DFT results

Within PBEsol, Cu3Au-type Pt3In (-0.8% biaxial strain in the (111) plane) is found to have a DOS within ~0.2 eV of EF of 0.733 states/eV per atom, an average Fermi velocity of 4.015 10⁵ m/s, a strain energy of 2.380 meV atom⁻¹ and an avg. in-plane stress (+ = tension) of -3.118 GPa.
Within PBEsol, Ag1 Pt1 Zn2 (space group Fm-3m, No. 225) is found to have a B0 of 156 GPa.
Sr2FeO2F2 (space group I4/mmm) (-3.6% uniaxial strain along [110], other dimensions held) was studied in HSE06, where its max. atomic spin moment ms equals 3.543 Bohr magnetons, its strain energy equals 14.31 meV atom⁻¹ and its uniaxial stress σ (positive in tension) equals -8.755 GPa.
Within LDA, Hf1 N2 Zr1 (space group Pmma, No. 51) is found to have a DOS within ~0.2 eV of EF of 0.272 states/eV per atom.
Within HSE06, Ba2CuAu (space group P63/mmc) is found to have a volume per atom of 39.2 Å³ per atom.
Y2RuTe (space group R-3m) was studied in HSE06, where its E_form equals -0.79 eV atom⁻¹.
Within r²SCAN+D3(BJ)-ATM, Al1 Na1 O2 (space group P4_12_12, No. 92) is found to have a volume per atom of 12.3 Å³ per atom.
Within PET-OMAD-S+D3(BJ) (machine-learned potential), SO3 (space group P21/c) (+1% biaxial strain in the (010) plane) is found to have a lowest Γ-point phonon frequency excluding acoustic modes (imaginary reported as negative) of 41.14 cm-1.